Calculated properties

| compound | system | method | remark | core-level C 1s binding energy (from the vacuum level of the adsorbate-free surface, calibrated to one measured line) [eV] |
|---|---|---|---|---|
| β-Si3N4(0001) with 6.0 NH2 and 6.0 NH per nm² | C atom (in C6H18N3Zr; bonded to 3 H and C; one of 2 alike) of the adsorbed product of the step N-Zr(NEtMe)3* + NH3 → N-Zr(NH2)(NEtMe)2* + HNEtMe (earlier: Zr(NEtMe)4 binds at N-H and loses NEtMe as HNEtMe), coverage 0.67 per nm² | HSE06 ΔSCF on r²SCAN+rVV10 geometries | its lab check passed, but had no case like this; the product may have lower forms | 288.65 |
| bare monoclinic HfO2(-111) | C atom (bonded to 3 C and Pt) of intact adsorbed Pt(MeCp)Me3, coverage 0.76 per nm² | HSE06 ΔSCF on r²SCAN+rVV10 geometries | its lab check passed, but had no case like this | 290.61 |